Simulation summary

| formula | case | method | remark | C_Q (e²qQ/h) of ¹⁷O [MHz] |
|---|---|---|---|---|
| amorphous InGaZnO4 quenched at 270 K/ps | O atom (bonded to 1 In and 2 Ga; 3.01 Å from the defect) at interstitial H (charge -1; as a hydroxyl; nearest metals Zn at 2.5 Å, Ga at 2.8 Å, In at 2.9 Å, Zn at 3.0 Å and Ga at 3.1 Å) | HSE06 on r2SCAN geometries | such values missed their lab check; a learned potential made the glass; metals trap two of the electrons, and in HSE06 such forms are almost never as stable as charge +1; includes a lasting rearrangement of the glass | 5.27 |
| amorphous multicomponent oxide with In, Ga and Zn cations in a mole ratio of 2:1:1 | O atom (bonded to 2 In and 1 Ga; 2.95 Å from the defect) at an O vacancy holding two H (charge +2; as one H on metal and a hydroxyl; the missing O was bonded to 4 In; nearest metals In at 2.0 Å, In at 2.3 Å, In at 2.4 Å, In at 2.7 Å and In at 3.6 Å) | LAK on r2SCAN geometries | such values missed their lab check; a learned potential made the glass | 5.44 |